{"compound": "Cd3Se2Te", "space_group": "I-4m2", "method": "r2SCAN+D4", "atomic volume [Å3/atom]": 30.5}
{"compound": "Mn3Ni2", "space_group": "No. 123", "method": "GGA-PBEsol", "remark": "doubtful", "net spin moment [μB/atom]": 1.84}
{"compound": "TiTaWAl", "space_group": "No. 47", "method": "HISS", "theoretical band gap [eV]": 0.00}
{"compound": "AlBiO4", "space_group": "No. 65", "method": "HSE12", "atomic volume [Å3/atom]": 10.9}
{"compound": "GaAlO2", "space_group": "R-3m", "system": "+1.2% uniaxial strain along [1-100]", "method": "HSE", "atomic volume [Å3/atom]": 10.4}
{"compound": "Ni3In2Se2", "space_group": "R-3m", "system": "-2.25% biaxial strain in the (11-20) plane, other dimensions held", "method": "HSE", "mean density of states in a window of roughly ±0.2 eV centred on EF [states/eV per atom]": 0.254, "elastic strain energy [meV per atom]": 10.68, "average in-plane stress (σxx + σyy)/2 (tensile > 0) [GPa]": -4.704}
{"compound": "HgZn3STe3", "space_group": "No. 156", "system": "(10-10)-plane biaxial strain: +0.8%", "method": "GGA-PBEsol", "atomic volume [Å3/atom]": 27.4}
{"compound": "H2Ba2SOI2", "space_group": "No. 8", "method": "rVV10", "GH [GPa]": 9.02, "isotropic Young's modulus in the Voigt–Reuss–Hill (VRH) scheme [GPa]": 24.36, "ν (Hill average)": 0.350, "polycrystalline longitudinal sound velocity [km/s]": 2.954, "vt (polycrystal) [km/s]": 1.417}
{"compound": "MgPd5Se", "space_group": "No. 123", "system": "fixed MgPd5Te cell", "method": "GGA-PBEsol", "theoretical band gap [eV]": 0.00}
{"compound": "K2TiBr4Cl2", "space_group": "I4/mmm", "method": "r²SCAN", "remark": "without LO-TO splitting", "maximum zone-center phonon frequency (no LO-TO splitting) [cm-1]": 355}
{"compound": "MnW3B8", "space_group": "No. 69", "method": "optB88-vdW", "remark": "not the ground state", "net spin moment [μB/atom]": 0.28}
{"compound": "LaAuO", "space_group": "P4/nmm", "method": "vdW-DF", "remark": "without LO-TO splitting", "maximum zone-center phonon frequency (no LO-TO splitting) [cm-1]": 416}